First-principles data

ordered W0.5Mo0.5S1.75Se0.25 [Cm], chlorine substituting for sulfur (site 4 of 7), site fraction 1/14 / GGA-PBE / calculated largest spacing between adjacent energy levels near the Fermi level: 0.582 eV / calculated HOMO-LUMO gap: 0.000 eV